We ran PBE0-D3(BJ)//ωB97X-D3(BJ) on the gas-phase dissociative ionization e⁻ + Si(NEt2)2 → Si(NEt2)⁺ + NEt2 + 2 e⁻ (remark: not checked against measurements) and found that its thermochemical threshold energy at 0 K is 9.43 eV. We ran RPBE on rescaled r2SCAN geometries on fluorine trapped by the aluminum vacancy in rhodium aluminide (space group #221) (F coordination: 8 Rh + 6 Al, incl. E_f of the Al vacancy, μ_F from F₂(g), μ_Al from elemental Al) (remark: not checked against measurements) and found that its solution energy (without zero-point energy) is 1.43 eV and its solution energy (with zero-point energy from r2SCAN) is 1.42 eV. When an isolated Co⁰–Os⁰ atom pair (lowest state found, φ defined by V(r) = (Z_1Z_2e²/4πε_0r)φ(r)) is calculated with scalar-relativistic r2SCAN (remark: not checked against measurements; r2SCAN's free Co atom has a configuration that isn't the lowest in CCSD(T); lacks spin-orbit coupling, which matters here), the screening function (1 Å apart) is 0.00457, the screening function (1.1 Å apart) is 0.00295, the screening function (1.2 Å apart) is 0.00186, the screening function (1.3 Å apart) is 0.00114, the screening function (1.4 Å apart) is 0.000676 and the screening function (1.5 Å apart) is 0.000374. When a Zn atom (bonded to 4 O at 1.96 to 2.06 Å) in amorphous In-Ga-Zn oxide (In:Ga:Zn = 5:1:6) (defect-free, quenched sample 3) is calculated with LAK on r2SCAN geometries (remark: such values missed their lab check; a learned potential made the glass), the quadrupole coupling C_Q of ⁶⁷Zn is 13.9 MHz. We ran r2SCAN+rVV10//rev-vdW-DF2 on the reaction Rh(acac)3(g) + 18 HCOOH(g) → Rh(s) + 33 CO(g) + 39/2 H2(g) + 9 H2O(g) (acac: acetylacetonate) (remark: this method missed its lab check, putting depositions too far uphill) and found that its electronic reaction energy is 42.13 eV, its reaction free energy with each gas at 1 bar (200 °C) is 7.23 eV, its reaction free energy with each gas at 1 bar (300 °C) is 1.21 eV and its reaction free energy with each gas at 1 bar (400 °C) is -4.82 eV. We ran DFT-HSE06 on a vacancy–vacancy defect pair (V_In–V_O) in IGZO (space group #10) (ordered-cation model, In site coordinated by 6 O at 2.19 Å on average and O site by 3 In and 1 Zn at 2.12 Å on average, total magnetization 1 μB (q = +2) and 2 μB (q = +1), q = +1 in a metastable geometry) (remark: one charge is never the lowest (negative U); such barriers missed their lab check, and real ones can be far lower) and found that its classical capture barrier from the configuration-coordinate curves (hole capture at charge +1) is 1.09 eV. We ran DD-PBE0 on r2SCAN geometries on an extra Mg atom in organosilicate glass (SiCOH) with one methyl group to three Si (charge 0, mean over cells' lowest sites) (remark: not checked against measurements; the glass is a bond-switching model) and found that its solution energy (against a free Mg atom) is -0.55 eV. When an O atom (neighbours Ga at 1.96 Å (which has 5 O), In at 2.18 Å (6 O), Zn at 2.29 Å (5 O); H at 0.990 Å; 0.99 Å from the defect) at an O vacancy holding two H (charge +1; as one H on metal and a hydroxyl; the missing O was bonded to 2 Ga and 2 Zn; nearest metals Zn at 1.7 Å, Ga at 1.9 Å, Ga at 2.3 Å, Zn at 2.5 Å and Ga at 3.4 Å) in amorphous In-Ga-Zn oxide (In:Ga:Zn = 1:3:2) is calculated with LAK on r2SCAN geometries (remark: not checked against measurements; a learned potential made the glass; it may ionize in a larger cell; this form is never the stable one in HSE06), the isotropic ¹⁷O hyperfine coupling is -65.5 MHz, the principal ¹⁷O hyperfine value (smallest in size) is -51.5 MHz, the principal ¹⁷O hyperfine value (middle in size) is -52.0 MHz and the principal ¹⁷O hyperfine value (largest in size) is -93.1 MHz. We ran ωB97X-D3(BJ) on gaseous RhCp(OH2)⁻ (quartet, in loosely held pieces, anion of: aqua(cyclopentadienyl)rhodium) and found that its zero-point energy is 2.869 eV. When HfO₂, orthorhombic Pbca, antipolar, V_O site fraction 3.12%, uncompensated (Hf₃₂O₆₂ cell at its equilibrium lattice parameters) is calculated with r2SCAN+rVV10, the volume per cation site is 32.74 Å³. When an isolated pair of neutral Ni and In atoms (lowest electronic state found, head-on collision, by centre-of-mass energy) is calculated with scalar-relativistic LDA (remark: not checked against measurements), the distance of closest approach (at 1000 eV) is 0.615 Å and the distance of closest approach (at 3000 eV) is 0.4444 Å. We ran transition-state theory on RPBE//r2SCAN+rVV10 on the reaction O-SiH2(NEt2)* + NH2 → O-SiH(NEt2)* + NH3 (hydrogen abstraction by a radical; following O-H* + SiH2(NEt2)2 → O-SiH2(NEt2)* + HNEt2; the grafted Si is bonded to one O of the surface) on OH-terminated α-cristobalite SiO₂(101) with 4.9 OH nm⁻² as single silanols (1.63 nm² supercell) (remark: not checked against measurements; depends by tenths of an eV on whether the radical is hydrogen-bonded; depends on whether the radical takes a hydrogen bond) and found that its log10 of the rate of crossing the barrier in s⁻¹ (from the gas at 1 Torr, per free site, 100 °C) is 2.5, its log10 of the rate of crossing the barrier in s⁻¹ (from the gas at 1 Torr, per free site, 200 °C) is 2.4, its log10 of the rate of crossing the barrier in s⁻¹ (from the gas at 1 Torr, per free site, 300 °C) is 2.4 and its log10 of the rate of crossing the barrier in s⁻¹ (from the gas at 1 Torr, per free site, 400 °C) is 2.4. We ran r2SCAN on HSE06 geometries on Sn on Si's site next to a vacancy of Si in diamond cubic Si (space group Fd-3m) (charge +1, spin 1/2, about C2h symmetry, nucleus: Sn with 6 Si at 2.87 to 2.89 Å, part of the defect, 2.87 Å from the atom with the most spin) (remark: sensitive to the k-mesh; the isotropic part lacks core polarization) and found that its isotropic ¹¹⁹Sn hyperfine coupling a is 387 MHz and its axial ¹¹⁹Sn hyperfine coupling b (A∥ = a + 2b) is 20.0 MHz. We ran HSE06 ΔSCF on r2SCAN+rVV10 geometries on a C atom (bonded to 3 H and C; one of 2 alike) of gaseous tris(dimethylamido)(isopropyl)tin (Sn(iPr)(NMe2)3) (isolated molecule) and found that its core-level C 1s binding energy (from the vacuum level, calibrated to one measured line) is 290.45 eV and its core-level C 1s binding-energy shift (relative to C bonded to 4 H in gaseous CH4) is -0.39 eV. We ran ωB97X-D3(BJ) on gaseous ScCl2(NCO) (name: dichloro(isocyanato)scandium) and found that its zero-point energy is 0.428 eV, its lowest harmonic wavenumber is 31 cm-1 and its highest harmonic wavenumber is 2326 cm-1. We ran scalar-relativistic CCSD(T) on an isolated Mn⁰–W⁰ atom pair (lowest-energy state found, zero impact parameter, as a function of c.m. collision energy) (remark: not checked against measurements) and found that its distance of closest approach (at 300 eV) is 0.837 Å, its distance of closest approach (at 1000 eV) is 0.634 Å and its distance of closest approach (at 3000 eV) is 0.4584 Å. We ran DD-r2SCAN on the nitrogen vacancy in wurtzite gallium nitride (total magnetic moment 0 μB for q = +3 and 1 μB for q = +2) (remark: one charge is never the lowest (negative U)) and found that its transition level above valence band (+3/+2) is 0.70 eV and its transition level below conduction band (+3/+2) is 2.99 eV. We ran r2SCAN+rVV10 on one Sr atom on a perfect, vacancy-free 1H-WS₂ ML sheet (freestanding) (at the highest point of the minimum-energy path through the sheet) and found that its distance from the sheet's mid-plane is 0.40 Å, its Bader charge of Sr is 1.26 e, its Hirshfeld moment of Sr is 0.02 μB, its net spin moment is 0 μB, its shortest Sr-S distance is 2.61 Å and its shortest Sr-W distance is 2.99 Å. When a single Cu impurity in OSG (SiCOH) with a CH3/Si ratio of 1 (charge state -1, EF at midgap, averaged over the lowest-energy site of each cell) is calculated with DD-PBE0 on r2SCAN geometries (remark: not checked against measurements; the glass is a bond-switching model), the solution energy (against a free Cu atom) is 1.54 eV. We ran transition-state theory on r2SCAN+rVV10 on the reaction SiH3Me → SiH2Me* + H* (SiH3Me = methylsilane) on amorphous HfO₂ with 6.7 OH/nm² (lateral cell area 1.19 nm², under 10 Pa of gas) (remark: this method missed its lab check on sticking probabilities; one patch of a glass that a learned potential made; the product can fall back, so it assumes a further step that takes 1 s; the product is barely a minimum; with estimated vibrations) and found that its log10 of the net rate per site in s⁻¹, ignoring competing reactions (150 °C) is -16.0, its log10 of the net rate per site in s⁻¹, ignoring competing reactions (250 °C) is -15.6, its log10 of the net rate per site in s⁻¹, ignoring competing reactions (350 °C) is -15.3 and its log10 of the net rate per site in s⁻¹, ignoring competing reactions (450 °C) is -15.1. We ran r2SCAN-D4/SMD//B3LYP-D4 on the process H₂O + Si(OH)(GeH₃)(SiH₃)₂ → Si(OH)₂(GeH₃)(SiH₃) + SiH₄ in the aqueous phase (in pure water, 1 M undissociated molecules, continuum solvation only) (remark: checked against only a few measurements) and found that its Gibbs energy of reaction at 25 °C is -93.1 kJ/mol. We ran transition-state theory on r2SCAN+rVV10 on a gadolinium adatom on silver (111) (remark: this method missed its lab check on barriers; only a scale, as the barrier is under 3 kT) and found that its rate per path of hopping in the easiest direction (25 °C) is 2.9e+11 s⁻¹, its rate per path of hopping in the easiest direction (100 °C) is 3.8e+11 s⁻¹, its rate per path of hopping in the easiest direction (250 °C) is 5.2e+11 s⁻¹ and its rate per path of hopping in the easiest direction (400 °C) is 6.2e+11 s⁻¹. When gaseous c-C3F6O (name: hexafluoropropylene oxide) is calculated with binary-encounter-Bethe (BEB) theory on Hartree-Fock orbitals with an ωB97M-V threshold (remark: not checked against measurements), the total electron-impact ionization cross section at 15 eV is 0.108 Å², the total electron-impact ionization cross section at 20 eV is 0.613 Å², the total electron-impact ionization cross section at 30 eV is 3.37 Å², the total electron-impact ionization cross section at 50 eV is 7.24 Å², the total electron-impact ionization cross section at 70 eV is 9.12 Å² and the total electron-impact ionization cross section at 100 eV is 10.2 Å². When an isolated pair of neutral Pd and Sb atoms (lowest electronic state found, classical scattering by the repulsive part of the potential, Sb striking Pd at rest, by laboratory energy) is calculated with scalar-relativistic r2SCAN (remark: not checked against measurements), the nuclear stopping cross section (at 214 eV) is 567 eV Å², the nuclear stopping cross section (at 643 eV) is 1120 eV Å², the nuclear stopping cross section (at 2144 eV) is 2090 eV Å² and the nuclear stopping cross section (at 6432 eV) is 3430 eV Å². We ran ωB97M-V//ωB97X-D3(BJ) on dissociative ionization of gaseous HfI₃ into HfI₂ + I⁺ + 2 e⁻ by electron impact (remark: not checked against measurements; includes a large, rough spin-orbit shift; spin-contaminated) and found that its thermochemical threshold energy at 0 K is 13.79 eV. We ran DFT-r2SCAN on an O atom (bonded to 2 In, 1 Ga and 1 Zn; 2.94 Å from the defect) at an O vacancy (charge +2; the missing O was bonded to 1 Ga and 2 Zn; nearest metals Zn at 2.4 Å, Ga at 2.5 Å, Zn at 2.7 Å, Zn at 3.0 Å and Zn at 3.4 Å) in a-In–Ga–Zn–O with cation ratio In:Ga:Zn = 5:1:3 (remark: such values missed their lab check; a learned potential made the glass; includes a lasting rearrangement of the glass; the sign means little, as η is near 1) and found that its quadrupole coupling C_Q of ¹⁷O is -2.53 MHz and its field-gradient asymmetry η is 0.92. We ran rev-vdW-DF2 on Al(OEt)3 adsorbed on bare Cu(111) (coverage 0.67 per nm², intact) and found that its shortest bond from adsorbate Al to surface Cu is 2.48 Å. When the gas-phase reaction GeCl2(NH2)2 → GeCl(NH2)2 + Cl is calculated with a collision-limit estimate on PBE0-D3(BJ) (remark: not checked against measurements), the log10 of an upper bound on the high-pressure rate constant in s⁻¹ (200 °C) is -26.1, the log10 of an upper bound on the high-pressure rate constant in s⁻¹ (300 °C) is -18.5 and the log10 of an upper bound on the high-pressure rate constant in s⁻¹ (400 °C) is -13.2. When oxygen vacancy with incorporated fluorine near the interface between amorphous Al₂O₃ and the amorphous InGaZn₄O₇ beneath it (depth in a-InGaZn₄O₇ = 1.0 Å, relative to interface 1) is calculated with DFT-r2SCAN (remark: one site in one model; a lower structure may be missing; not checked against measurements), the binding energy (positive if bound) relative to interstitial F 7.0 Å into the amorphous InGaZn4O7 (Fermi level at the VBM of amorphous InGaZn4O7) is 1.34 eV, the binding energy (positive if bound) relative to interstitial F 7.0 Å into the amorphous InGaZn4O7 (Fermi level at mid-gap of amorphous InGaZn4O7) is 1.34 eV and the binding energy (positive if bound) relative to interstitial F 7.0 Å into the amorphous InGaZn4O7 (Fermi level at the CBM of amorphous InGaZn4O7) is 1.34 eV. We ran DFT-r2SCAN on an In atom (bonded to 4 O and 1 H; to 4 O without the defect; 1.98 Å from the defect) at interstitial H (charge -1; as H on metal; nearest metals Zn at 1.7 Å, In at 2.0 Å, Ga at 2.9 Å, Zn at 2.9 Å and Zn at 3.2 Å) in a-In–Ga–Zn–O with cation ratio In:Ga:Zn = 3:1:2 (remark: such values missed their lab check, which had only other elements; a learned potential made the glass; usually not the lowest form at this charge) and found that its quadrupole coupling C_Q of ¹¹⁵In is -203 MHz and its field-gradient asymmetry η is 0.42. When wurtzite AlN with Mg on 8.33% of the cation sites and Hf on 8.33% of the cation sites ((0001) film at +2% biaxial strain, one quasi-random Al40Mg4Hf4N48 cell) is calculated with r2SCAN+rVV10 (remark: this method missed its lab check), the optical permittivity perpendicular to c is 4.53 and the optical permittivity along c is 4.77. We ran r2SCAN on HSE06 geometries on nitrogen on the oxygen site in theta-alumina (space group #12) (charge 0, spin 1/2, on the O site with 3 Al at a mean 1.79 Å, about Cs symmetry, nucleus: O with 3 Al at 1.76 to 1.88 Å, 2.61 Å from the atom with the most spin) (remark: in a test radical the isotropic part was over 25% off the all-electron value) and found that its isotropic ¹⁷O hyperfine coupling a is -25.0 MHz and its axial ¹⁷O hyperfine coupling b (A∥ = a + 2b) is -10.8 MHz.